Simulation summary

DFT (r2SCAN) run on YSnF7 (No. 4) finished: density = 4.21 g/cm³
r2SCAN+rVV10 run on K2Pb5Cl12 (No. 12) finished: volume = 30.0 Å³/atom
r2SCAN+rVV10 shifted to the HSE06 gap run on Bi2Ge2S5 (P-3m1) finished: calculated onset above band gap = 0.38 eV, onset of direct absorption at 10 per μm = 1.67 eV, direct absorption at 589 nm = 32 per μm, efficiency of an ideal solar cell 0.5 μm thick by direct absorption = 23.7 %
DFT (r2SCAN) run on Sc2Zn3In3 (No. 47) finished: resistivity times mean free path along worst axis = 15.4 ×10⁻¹⁶ Ω m²
r2SCAN+rVV10 run on In2SnI8 (C2/m) finished: electrons per atom (filled shells, In 5s) = 1.1, band centre from the valence band top (filled shells, In 5s) = -6.23 eV, electrons per atom (filled shells, In 5p) = 1.6, electrons per atom (filled shells, Sn 5s) = 2.0, band centre from the valence band top (filled shells, Sn 5s) = -5.32 eV, electrons per atom (filled shells, Sn 5p) = 1.7
DFT (r2SCAN) run on TaNb4Sb4 (No. 87) finished: states at the Fermi level = 0.43 per eV per atom
r2SCAN+rVV10 run on Sn5AsTe4 (I4/mmm) finished: states at the Fermi level per eV per atom of its element (Sn 5s) = 0.16, states at the Fermi level per eV per atom of its element (Sn 5p) = 0.17, states at the Fermi level per eV per atom of its element (As 4s) = 0.031, states at the Fermi level per eV per atom of its element (As 4p) = 0.77, states at the Fermi level per eV per atom of its element (Te 5s) = 0.019, states at the Fermi level per eV per atom of its element (Te 5p) = 0.28
DFT (r2SCAN) run on PuPdPt2 (No. 123) finished: calculated band gap = 0.00 eV
r2SCAN+rVV10 run on C28H20CuN6O8S2 (No. 2) finished: hole mass (at 8° from a) = 15 m_e, hole mass (at 8° from the normal to the ac plane) = 16 m_e
DFT (r2SCAN) run on HoV6Sn6 (No. 191) finished: absorption of a small sphere in water (400 to 700 nm) = 14 μm²/μm³, absorption of a small sphere in water (700 to 1350 nm) = 5.6 μm²/μm³
r2SCAN+rVV10 run on K2Ag2HfS4 (No. 21) finished: quadrupole coupling size (Hf) = 190 MHz, highest NQR line (Hf) = 40.0 MHz, field gradient Vzz (S) = 5.66 ×10²¹ V/m², field gradient's asymmetry (S) = 0.59, quadrupole coupling size (S) = 9.50 MHz, highest NQR line (S) = 5.02 MHz
DFT (r2SCAN) run on Ca3PtAl3 (No. 12) finished: states at the Fermi level per eV per atom of its element (Ca 3d) = 0.44, states at the Fermi level per eV per atom of its element (Pt 5d) = 0.18, states at the Fermi level per eV per atom of its element (Al 3p) = 0.63
r2SCAN+rVV10 shifted to the HSE06 gap run on BiCuP2Se6 (P-31c) finished: refractive index at long wavelengths = 3.13, electronic permittivity = 9.81, refractive index at 589 nm = 4.03, birefringence at long wavelengths = 0.570, birefringence at 589 nm = 0.941, onset of direct absorption at 1 per μm = 1.80 eV
DFT (r2SCAN) run on La2Co3Sn (No. 166) finished: mean spins with what they induce (Co) = 1.26 μB
DFT (r2SCAN) run on La5Rh2Pt2 (Cmce) finished: states at Fermi level with spin-orbit coupling = 0.49 per eV per atom, cohesive energy with spin-orbit coupling = 5.36 eV/atom
DFT (r2SCAN) run on MgCu6Zn5 (No. 65) finished: plasma frequency = 8.14 eV, rms Fermi velocity = 11.9 ×10⁵ m/s, resistivity times mean free path = 9.11 ×10⁻¹⁶ Ω m², lowest plasma frequency = 7.76 eV, highest plasma frequency = 8.77 eV, resistivity times mean free path along best axis = 7.92 ×10⁻¹⁶ Ω m²